Computed values

Formula & Case & Functional & Result \\
\hline
the gas-phase reaction LaCp2(NEt2) → LaCp2 + NEt2 & - & PBE0-D3(BJ) & La-N internuclear distance to the outgoing ligand in the undissociated reactant 2.292 Å; overall Wiberg-Mayer bond order between the leaving ligand and the rest of the complex 0.90; compliance-based force constant of the bond that breaks 170 N/m; q$_{Bader}$(LG), reactant (LG = leaving group) -0.66 e; unrelaxed electronic dissociation energy 344 kJ/mol \\
gas-phase reaction La(acnac)3 → La(acnac)2 + acnac & acnac: 4-methylamino-3-penten-2-onato & PBE0-D3(BJ) & La-N internuclear distance to the outgoing ligand in the undissociated reactant 2.594 Å; La-O internuclear distance to the outgoing ligand in the undissociated reactant 2.344 Å; overall Wiberg-Mayer bond order between the leaving ligand and the rest of the complex 0.92; q$_{Bader}$(LG), reactant (LG = leaving group) -0.76 e; unrelaxed electronic dissociation energy 548 kJ/mol \\
gas-phase reaction La(NEtMe)3 → La(NEtMe)2 + NEtMe & - & PBE0-D3(BJ) & La-N internuclear distance to the outgoing ligand in the undissociated reactant 2.285 Å; overall Wiberg-Mayer bond order between the leaving ligand and the rest of the complex 0.94; compliance-based force constant of the bond that breaks 172 N/m; q$_{Bader}$(LG), reactant (LG = leaving group) -0.67 e; unrelaxed electronic dissociation energy 336 kJ/mol \\
the gas-phase reaction LaCl3(NCMe) → LaCl3 + MeCN & NCMe: acetonitrile & PBE0-D3(BJ) & La-N internuclear distance to the outgoing ligand in the undissociated reactant 2.624 Å; overall Wiberg-Mayer bond order between the leaving ligand and the rest of the complex 0.35; compliance-based force constant of the bond that breaks 61 N/m; q$_{Bader}$(LG), reactant (LG = leaving group) 0.06 e; unrelaxed electronic dissociation energy 111 kJ/mol \\